Computed values

formula; symmetry; system; experiment; functional; remark; result
In2Sb2S3Te3; Cm; on the lattice of Bi2Sb2S3Te3; -; LAK; -; theoretical Eg^dir 0.334 eV
WMo3S3Se5; P3m1; -3.6% biaxial strain in the (0001) plane, other dimensions held; -; GFN1-xTB (tight binding); doubtful: it relaxed to a cell whose proportions differ from the given one's by over 8%; "reciprocal of the direction-averaged inverse hole effective mass 0.955 mₑ; strain energy 29.25 meV per atom; average in-plane stress (tensile positive) -7.404 GPa"
LiAgClBr; P4/mmm; +1.2% biaxial strain in the (100) plane; -; PBE+D3; without LO-TO splitting; ω_max(Γ) 163 cm⁻¹
Na5LiS6; Amm2; -; -; HSE06@PBE; -; theoretical bandgap energy 1.74 eV
ordered Hf0.5Zr0.5N; P4/mmm, #123; -; -; PBEsol; -; "lattice parameter a 3.199 angstrom; lattice constant c 4.520 angstrom; D_calc 10.69 g cm⁻³; avg. NN distance rNN 2.260 angstrom; shortest Hf–neighbor distance in the first coordination shell 2.260 angstrom; maximum first-shell bond length around hafnium 2.262 angstrom"
HfSi2O6; C2, #5; -; -; PBE; -; "min. optical phonon freq. at Γ (imag. as negative) 70.79 cm⁻¹; average high-frequency dielectric constant 2.592"
BeZnSe2; P3m1, #156; -; -; PBEsol; -; mean atomic volume 19.6 Å³ per atom
Cu2Se; Pn-3m, #224; external pressure of 3 GPa; Cu2Se (fluorite, Fm-3m) at ambient pressure: band gap = 1.2 eV (300 K, direct, uncertain); revPBE; -; theoretical Eg^dir 1.691 eV
CdZn5O6; Cm; +1% uniaxial strain along [100]; -; PBE; -; mean atomic volume 13.1 Å³ per atom
PdNi; P-6m2, #187; -; -; AM05; -; "DOS within ~0.2 eV of EF 1.940 states/eV per atom; average band velocity magnitude at EF 2.058 10⁵ m/s; spin polarization near the Fermi level -81.61 %; largest on-site spin moment 0.815 μB"
ordered ScGa0.5Al0.5O3; P-6m2, #187; -; -; mBJ; -; electron effective mass m* 0.69 mₑ
LaCuHf2O6; P4/mmm, #123; -; -; PBE; without LO-TO splitting; ω_max(Γ) 753 cm⁻¹
CaCl2-type CaBr2; Pnnm, #58; (100) in-plane biaxial strain of -2.4%; -; PBEsol; -; electron effective mass m* 0.80 mₑ
ordered Ga0.75Al0.25P; R3m, #160; (0001) in-plane biaxial strain of -1.2%; -; GFN1-xTB (tight binding); -; mean atomic volume 21.8 Å³ per atom
Fe2CoNiB4; Pm, #6; -; -; MACE-MPA-0 (machine-learned potential); -; mean atomic volume 7.8 Å³ per atom
As; C2/m, #12; -; -; PBE+D3(BJ); doubtful; energy difference ΔE with respect to the Pm-3m phase 2.97 meV per atom
SnMoS4; P-6m2; -0.75% biaxial strain in the (0001) plane; -; PBE+D3(BJ); -; "strain energy 1.782 meV per atom; average in-plane stress (tensile positive) -1.845 GPa"
GaN; Fm-3m; on the lattice of AlN; unstrained GaN (P63mc): band gap = 3.5 eV (bulk); HSEsol; -; theoretical Eg^dir 6.208 eV
GaB7P8; Pmm2, #25; -; -; r2SCAN+D3(BJ); -; heat of formation 0.08 eV/atom
ordered W0.5Mo0.5TaS4; P3m1, #156; external pressure of 1 GPa; -; r2SCAN; -; theoretical bandgap energy 0.00 eV
ZrPtSi2; Pmn2_1, #31; -; -; PET-OMAD-S (machine-learned potential); -; mean atomic volume 15.4 Å³ per atom
Ga6TeS2Se3; P321, #150; (0001) in-plane biaxial strain of -3.6%; -; PBE+D3(BJ); -; theoretical Eg^dir 1.670 eV
GeBi3SbTe7; P3m1; -; -; LDA; doubtful: the gap is so narrow that the bands may be inverted; electron effective mass m* 0.09 mₑ
ordered CoNiSi0.5Ge0.5; Pm, #6; +0.75% strain applied along the [001] axis; -; revPBE; -; DOS within ~0.4 eV of EF 0.749 states/eV per atom